Simulation summary

Compound  Space group  Case  Functional  Remark  ΔEf [eV]
Cu2GeS2Te2Zn  Fmm2  neutral antisite Zn on the Te sublattice, 32-site supercell, all Δμ = 0 relative to the elemental phases  WC  doubtful: it includes the strain energy of another functional's geometry  1.52